Computed values

Ne (Im-3m)
functional: r2SCAN+D3(BJ)
mean electron mass: 0.76 electron masses
measured: Ne (solid, Fm-3m): electron mass = 0.5 m_e (from Wannier series of CH3I impurity, impurity exciton spectra)